First-principles data

Compound  Symmetry  System  Theory  Result
Rb2CaV4O12  I-4  -  r2SCAN  net magnetic moment 0.00 μB per atom
goethite (HFeO2)  Pnma  spin polarisation off  WC  density of states within about 0.4 eV of the Fermi level 0.787 states/eV per atom
ZrMoIr2Si2  Pmc21  at p = 8 GPa  revTPSS  density of states within about 0.4 eV of the Fermi level 0.467 states/eV per atom
Sc2InN3  Immm  -  PBEsol  lowest optical phonon at the zone centre (negative if imaginary) 135.3 cm⁻¹; mean electronic relative permittivity 9.528; long-wavelength refractive index (mean over directions) 3.087